Calculated properties

## gaseous C2F2, name: difluoroacetylene
ωB97M-V//ωB97X-D3(BJ) results
remark: not checked against measurements; spin-contaminated
anion vertical detachment energy: 2.29 eV

## gaseous Co(C2Me2)(CO)(NO), name: (2-butyne)(carbonyl)(nitrosyl)cobalt
ωB97M-V//ωB97X-D3(BJ) results
remark: not checked against measurements; spin-contaminated; not a one-electron transition, so may not be a spectrum's first strong band
anion vertical detachment energy: 1.37 eV

## gaseous RuFCl2, name: dichlorofluororuthenium
B2GP-PLYP-D3(BJ)//ωB97X-D3(BJ) results
remark: not checked against measurements
anion vertical detachment energy: 4.15 eV

## gaseous BCl3(OMe2), name: trichloro(dimethyl ether)boron
r²SCAN-D4//ωB97X-D3(BJ) results
remark: not checked against measurements; not a one-electron transition, so may not be a spectrum's first strong band
anion vertical detachment energy (anion consists of loosely bound fragments): 4.76 eV